[HSE06] AuSn5P4 (I4/mmm), (100) surface, 7.8 Å film: density of states within about 0.2 eV of the Fermi level = 0.300 states/eV per atom
[HSE06] PdAl₅ (I4/mcm, No. 140), Zn_{Pd}, 1 in 8 (remark: doubtful): substitution energy = 3.02 eV
[LDA] In7GaAs4Sb4 (Pm), Ge substituting for As (site 1 of 4), 1 in 8 (remark: doubtful: it includes the strain energy of another functional's geometry): substitution energy = 0.71 eV
[HSE06] La₂AgF₈(010) (C2/m, No. 12), 11.3 Å film: density of states within about 0.2 eV of the Fermi level = 0.407 states/eV per atom
[r2SCAN+D3(BJ)] InGa2PAs2 (Cm), neutral P-on-As antisite (next to 3 Ga and 1 In), 36-atom cell, from the pure elements (remark: doubtful: it includes the strain energy of another functional's geometry): formation energy = -0.02 eV
[PBEsol] YbCuBi(101̄0) (P6₃mc, No. 186), 15.9 Å film: work function = 4.20 eV
[PBEsol] Pt₂Pd₄B (Fddd, No. 70), V_{Pt}[0], 28-atom cell: density of states within about 0.4 eV of the Fermi level = 0.937 states/eV per atom
[HSE06] CdHg2Te3 (Cc), (010) surface, 20.7 Å film: electron affinity = 4.41 eV